Calculated properties

Formula; Case; Theory; Remark; Result
C at the asymmetric 52.2° grain boundary (3 -4 0)/(2 -11 10) (Σ75) in CsCl-type RuAl; lowest arrangement found, 4.5 solute atoms per nm²; r2SCAN + Landauer transport; "this method missed its lab check on pure metals' clean boundaries; the solute changed the boundary's structure; a lower structure may exist"; "increase in resistance-area product over the clean boundary 0.58 fΩ m²; specific resistance 1.92 fΩ m²; average electron reflection coefficient, incident from the (3 -4 0) grain 72.3 %; average electron reflection coefficient, incident from the (2 -11 10) grain 72.4 %; ballistic Landauer conductance per unit area 0.3763 ×10¹⁵ S/m²"
Mn at the Σ11 (332)[1-10] STGB of Cu (fcc); substituted for Cu, areal solute concentration 3.34 atoms/nm²; PBEsol + Landauer transport; "the same calculation in r2SCAN missed its lab check on pure metals' clean boundaries; the functionals differ widely on the added resistance; what a magnetic solute adds depends strongly on the functional; may not be converged"; "increase in resistance-area product over the clean boundary 0.095 fΩ m²; specific resistance 0.276 fΩ m²; average electron reflection coefficient 23.7 %; ballistic Landauer conductance per unit area 0.8569 ×10¹⁵ S/m²"
interstitial O in a bcc Mo Σ27 (1 -4 1)/(-11 -4 5) asymmetric GB with 35.4° misorientation; stability rank 2 (of 87 sites, from the most stable down) by ML interatomic potential, 0.79 solute atoms per nm² of area; LAK + Landauer transport; "the same calculation in r2SCAN missed its lab check on pure metals' clean boundaries; the solute changed the boundary's structure"; "increase in resistance-area product over the clean boundary 0.050 fΩ m²; specific resistance 1.05 fΩ m²; average electron reflection coefficient, incident from the (1 -4 1) grain 55.6 %; average electron reflection coefficient, incident from the (-11 -4 5) grain 54.8 %; ballistic Landauer conductance per unit area 0.5270 ×10¹⁵ S/m²"
Ru-on-Ni substitutional defect at a CsCl-type NiAl Σ5 (310)[001] symmetric tilt CSL boundary; solute coverage 3.86 atoms/nm²; LAK + Landauer transport; "the same calculation in r2SCAN missed its lab check on pure metals' clean boundaries; may not be converged"; "increase in resistance-area product over the clean boundary 0.069 fΩ m²; specific resistance 0.664 fΩ m²; average electron reflection coefficient 39.8 %; ballistic Landauer conductance per unit area 0.6002 ×10¹⁵ S/m²"
Ti at the Σ11 (113)[1-10] STGB of Ir (fcc); substituted for Ir, areal solute concentration 1.17 atoms/nm²; LAK + Landauer transport; "the same calculation in r2SCAN missed its lab check on pure metals' clean boundaries; the solute hardly binds there; the solute's site lies off the boundary plane; may not be converged"; "increase in resistance-area product over the clean boundary 0.089 fΩ m²; specific resistance 0.387 fΩ m²; average electron reflection coefficient 43.7 %; ballistic Landauer conductance per unit area 1.129 ×10¹⁵ S/m²"
Ti at the Σ11 (113)[1-10] STGB of Rh (fcc); substituted for Rh, areal solute concentration 8.35 atoms/nm²; LAK + Landauer transport; "the same calculation in r2SCAN missed its lab check on pure metals' clean boundaries; may not be converged"; "increase in resistance-area product over the clean boundary 0.477 fΩ m²; specific resistance 0.664 fΩ m²; average electron reflection coefficient 61.3 %; ballistic Landauer conductance per unit area 0.9235 ×10¹⁵ S/m²"
Co at the (11-21)[1-100] symmetric tilt grain boundary in hcp Ru; substituting for Ru, 4.77 solute atoms per nm²; r2SCAN + Landauer transport; "this method missed its lab check on pure metals' clean boundaries; what a magnetic solute adds depends strongly on the functional; the functionals differ on the solute's moment; may not be converged"; "increase in resistance-area product over the clean boundary 0.052 fΩ m²; specific resistance 0.448 fΩ m²; average electron reflection coefficient 41.3 %; ballistic Landauer conductance per unit area 0.9226 ×10¹⁵ S/m²"
S substituted for Si at the (131) twin boundary in TiSi2 (C54 structure); solute density 1.37 per nm², axis labels chosen so that a < b < c; LAK + Landauer transport; "the same calculation in r2SCAN missed its lab check on pure metals' clean boundaries; may not be converged"; "increase in resistance-area product over the clean boundary 0.22 fΩ m²; specific resistance 2.13 fΩ m²; average electron reflection coefficient 57.2 %; ballistic Landauer conductance per unit area 0.2687 ×10¹⁵ S/m²"